First-principles data

We ran DFT (r2SCAN) on LiPoO$_{2}$Br (P2$_{1}$/m, monoclinic) and found that its nearest neighbours (Li–O) is 1.91 Å, its nearest neighbours (Po–O) is 1.95 Å and its nearest neighbours (Li–Br) is 2.69 Å.
When NaPu₂F₆ (I4/mmm) is calculated with DFT (r2SCAN), the nearest neighbours (Pu–F) is 2.38 Å and the nearest neighbours (Na–F) is 2.47 Å.
When CuAs$_{7}$PS$_{7}$Cl (P2$_{1}$/c, monoclinic) is calculated with r2SCAN+rVV10, the nearest neighbours (P–S) is 2.09 Å, the nearest neighbours (Cu–P) is 2.18 Å, the nearest neighbours (As–S) is 2.23 Å and the nearest neighbours (Cu–Cl) is 2.33 Å.
When ZnFe3(P2O7)2 (P21/c) is calculated with r2SCAN+U, the nearest neighbours (P–O) is 1.49 Å, the nearest neighbours (Fe–O) is 2.01 Å and the nearest neighbours (Zn–O) is 2.15 Å.